{"formula": "tetragonal Sr₂Pt₃Al₄Ge", "sg": "P-4m2", "xc": "r²SCAN", "interband ε2 (3 eV)": 5.7, "interband ε2 (5 eV)": 6.1}
{"formula": "monoclinic Zr₃Zn₄Ga₂", "sg": "C2/m", "xc": "r²SCAN", "interband ε2 (3 eV)": 13, "interband ε2 (5 eV)": 12}
{"formula": "tetragonal CaMnCoSi₂", "sg": "I-4m2", "xc": "r²SCAN", "interband ε2 (0.5 eV)": 21, "interband ε2 (0.75 eV)": 19, "interband ε2 (1 eV)": 21, "interband ε2 (1.25 eV)": 24, "interband ε2 (1.5 eV)": 20, "interband ε2 (2 eV)": 17}
{"formula": "orthorhombic YIrB₄", "sg": "Pbam", "xc": "r²SCAN", "resistivity times mean free path along worst axis [×10⁻¹⁶ Ω m²]": 35.2}